Computed values

1. isolated neutral Sr–Te atom pair, lowest electronic state found, relative to the separate atoms: scalar-relativistic ωB97M-V (remark: not checked against measurements) interaction energy (2.2 Å apart) 0.956 eV, interaction energy (2.4 Å apart) -1.282 eV, interaction energy (2.6 Å apart) -2.218 eV
2. isolated neutral H–La atom pair, lowest electronic state found, relative to the separate atoms: scalar-relativistic PBE0 (remark: not checked against measurements) interaction energy (0.25 Å apart) 746.5 eV, interaction energy (0.3 Å apart) 499.8 eV, interaction energy (0.35 Å apart) 348.6 eV, interaction energy (0.4 Å apart) 252.8 eV, interaction energy (0.45 Å apart) 189.3 eV, interaction energy (0.5 Å apart) 145.1 eV
3. isolated neutral Rb–Tl atom pair, lowest electronic state found, relative to the separate atoms: scalar-relativistic MP2 (remark: not checked against measurements) interaction energy (1 Å apart) 269.8 eV
4. an isolated pair of neutral Al and La atoms, lowest electronic state found, relative to the separate atoms: scalar-relativistic ωB97M-V (remark: not checked against measurements) interaction energy (0.25 Å apart) 7724.9 eV, interaction energy (0.3 Å apart) 5138.0 eV, interaction energy (0.35 Å apart) 3512.7 eV, interaction energy (0.4 Å apart) 2453.8 eV, interaction energy (0.45 Å apart) 1769.7 eV, interaction energy (0.5 Å apart) 1318.1 eV
5. isolated neutral Cl–Lu atom pair, lowest electronic state found, relative to the separate atoms: scalar-relativistic LDA (remark: not checked against measurements) interaction energy (0.7 Å apart) 520.0 eV, interaction energy (0.8 Å apart) 318.9 eV, interaction energy (0.9 Å apart) 197.8 eV, interaction energy (1 Å apart) 123.7 eV, interaction energy (1.1 Å apart) 79.22 eV, interaction energy (1.2 Å apart) 51.54 eV
6. isolated neutral Ru–Tl atom pair, lowest electronic state found, relative to the separate atoms: scalar-relativistic LDA (remark: not checked against measurements) interaction energy (0.4 Å apart) 8005.6 eV, interaction energy (0.45 Å apart) 5580.0 eV, interaction energy (0.5 Å apart) 3999.9 eV, interaction energy (0.6 Å apart) 2206.2 eV, interaction energy (0.7 Å apart) 1274.9 eV, interaction energy (0.8 Å apart) 749.4 eV
7. isolated neutral P–Fe atom pair, lowest electronic state found, relative to the separate atoms: scalar-relativistic LDA (remark: not checked against measurements) interaction energy (0.5 Å apart) 775.6 eV, interaction energy (0.6 Å apart) 448.4 eV, interaction energy (0.7 Å apart) 266.5 eV, interaction energy (0.8 Å apart) 153.6 eV, interaction energy (0.9 Å apart) 88.11 eV, interaction energy (1 Å apart) 51.62 eV
8. isolated neutral Be–Te atom pair, lowest electronic state found, relative to the separate atoms: scalar-relativistic PBE0 (remark: not checked against measurements) interaction energy (1.5 Å apart) 3.722 eV, interaction energy (1.6 Å apart) 1.199 eV, interaction energy (1.8 Å apart) -1.482 eV, interaction energy (2 Å apart) -2.298 eV
9. isolated neutral Ru–Ag atom pair, lowest electronic state found, relative to the separate atoms: scalar-relativistic MP2 (remark: not checked against measurements; less sure, as one determinant describes the pair poorly) interaction energy (0.5 Å apart) 2970.6 eV
10. isolated neutral Sn–Xe atom pair, lowest electronic state found, relative to the separate atoms: scalar-relativistic ωB97M-V (remark: not checked against measurements) interaction energy (0.35 Å apart) 9747.9 eV, interaction energy (0.4 Å apart) 6834.0 eV, interaction energy (0.45 Å apart) 4940.6 eV, interaction energy (0.5 Å apart) 3654.9 eV, interaction energy (0.6 Å apart) 2060.6 eV, interaction energy (0.7 Å apart) 1220.9 eV
11. isolated neutral K–Lu atom pair, lowest electronic state found, relative to the separate atoms: scalar-relativistic r2SCAN (remark: not checked against measurements) interaction energy (1.3 Å apart) 43.16 eV, interaction energy (1.4 Å apart) 30.35 eV, interaction energy (1.5 Å apart) 21.44 eV, interaction energy (1.6 Å apart) 15.29 eV, interaction energy (1.8 Å apart) 7.974 eV, interaction energy (2 Å apart) 4.211 eV
12. isolated neutral Ni–Br atom pair, lowest electronic state found, relative to the separate atoms: scalar-relativistic Hartree-Fock (remark: not checked against measurements) interaction energy (0.25 Å apart) 10023.9 eV, interaction energy (0.3 Å apart) 6628.0 eV, interaction energy (0.35 Å apart) 4386.3 eV, interaction energy (0.4 Å apart) 2997.7 eV, interaction energy (0.45 Å apart) 2134.4 eV, interaction energy (0.5 Å apart) 1569.9 eV